[r2SCAN+rVV10] amorphous SiO2 with 4.1 OH/nm², SiH2I2 adsorbed on a full inhibitor layer of (dimethylamino)trimethylsilane (bound by SiMe3(NMe2) + H* → SiC3H9* + C2H7N; 2.8 per nm²), less one molecule per cell,, simulation cell cross-section 1.45 nm² (remark: one patch of a glass that a learned potential made; the slab has a lower form): minimum I(molecule)–Si(surface) distance = 4.01 Å, z(Si, precursor) − z(top heavy atom, undisturbed layer) = 0.3 Å, Bader charge of the adsorbate = 0.04 e